zircon-type ZrSiO4, (F_O–V_Zr) defect complex, charge -1
functional: r2SCAN
remark: such values missed their lab check
initial-state O 1s binding-energy shift from the perfect crystal (mean over 2 atoms 2.4 Å from the defect's centre): -0.95 eV
initial-state O 1s binding-energy shift from the perfect crystal (one atom 2.5 Å from the defect's centre, the 3rd highest in value of 3 sorts there): -1.62 eV
initial-state O 1s binding-energy shift from the perfect crystal (one atom 2.5 Å from the defect's centre, the 2nd highest in value of 3 sorts there): -1.41 eV
initial-state O 1s binding-energy shift from the perfect crystal (one atom 2.5 Å from the defect's centre, the highest in value of 3 sorts there): 1.83 eV
initial-state O 1s binding-energy shift from the perfect crystal (one atom 3.1 Å from the defect's centre): 2.26 eV
initial-state O 1s binding-energy shift from the perfect crystal (one atom 3.3 Å from the defect's centre, the lower in value of 2 sorts there): -1.38 eV